Task: estimate the r2SCAN meta-GGA result for ZrTaRu2 (P4/mmm) (+2.4% uniaxial strain along [100]).
Answer: density of states within about 0.2 eV of the Fermi energy 0.869 states/eV per atom, average Fermi velocity 3.142 10⁵ m/s and uniaxial stress σ (positive in tension) 2.673 GPa

Task: estimate the LAK result for Ni5MgAs (P4/mmm).
Answer: density of states within about 0.2 eV of the Fermi energy 0.845 states/eV per atom

Q: What does DFT-LDA give for AgAl2Se4 (P-42m)?
A: The density of states within about 0.2 eV of the Fermi energy is 0.473 states/eV per atom, the isotropic shear modulus μ (Hill approximation) is 15.03 GPa, the aggregate Young's modulus Y (VRH) is 40.49 GPa, the elastic stiffness c11 is 61.95 GPa, the elastic stiffness c12 is 47.75 GPa and the elastic stiffness c13 is 29.81 GPa.

Q: What does DFT-LDA give for tetragonal CrMn2Se4 (P-42m) (remark: doubtful: the run may have ended in a false, metastable or unconverged electronic or spin state)?
A: The density of states within about 0.2 eV of the Fermi energy is 1.503 states/eV per atom, the degree of spin polarisation around EF is -26.14 % and the maximum local spin moment is 3.101 Bohr magnetons.

Q: What does DFT (PBEsol) give for HfNi3Si4 (Pm)?
A: The density of states within about 0.2 eV of the Fermi energy is 0.388 states/eV per atom.

Task: estimate the DFT (PBEsol) result for Sb2PBi (I-42d) (remark: doubtful).
Answer: density of states within about 0.2 eV of the Fermi energy 0.570 states/eV per atom

Q: What does DFT (PBEsol) give for Hf2Ni2Au (P4/mbm)?
A: The density of states within about 0.2 eV of the Fermi energy is 0.545 states/eV per atom.

Task: estimate the LDA (VWN) result for rhombohedral InNi2AgAu (R3m).
Answer: density of states within about 0.2 eV of the Fermi energy 0.922 states/eV per atom

Q: What does r2SCAN+SOC give for tetragonal InZn2P2 (I4/mmm)?
A: The density of states within about 0.2 eV of the Fermi energy is 0.362 states/eV per atom.

Task: estimate the optB88-vdW result for rhombohedral HgSbAs (R3m).
Answer: density of states within about 0.2 eV of the Fermi energy 0.210 states/eV per atom and average Fermi velocity 6.142 10⁵ m/s

Task: estimate the r2SCAN meta-GGA result for CsCl-type RuHf.
Answer: density of states within about 0.2 eV of the Fermi energy 0.182 states/eV per atom and average Fermi velocity 7.856 10⁵ m/s

Task: estimate the rev-vdW-DF2+SOC result for CeOBiS2 (P4/nmm).
Answer: density of states within about 0.2 eV of the Fermi energy 1.680 states/eV per atom, maximum local spin moment 0.535 Bohr magnetons and largest absolute orbital contribution to an atom's magnetic moment 0.804 Bohr magnetons

Task: estimate the HSEsol result for tetragonal CoMo2 (I4/mcm).
Answer: density of states within about 0.2 eV of the Fermi energy 0.760 states/eV per atom

Task: estimate the HSE06+D3(BJ) result for monoclinic Sb2Ga2Se3Te3 (P2/m) (+5.4% [010]/[100] shear strain).
Answer: density of states within about 0.2 eV of the Fermi energy 0.278 states/eV per atom

Q: What does r2SCAN meta-GGA give for Y2Ni2Zn (Immm) (+2.25% shear strain between [100] and [010])?
A: The density of states within about 0.2 eV of the Fermi energy is 0.629 states/eV per atom, the strain energy per atom is 1.504 meV atom⁻¹ and the tangential stress is 1.176 GPa.

Task: estimate the DFT (PBEsol) result for hexagonal RuTiAs (P-62m).
Answer: density of states within about 0.2 eV of the Fermi energy 0.773 states/eV per atom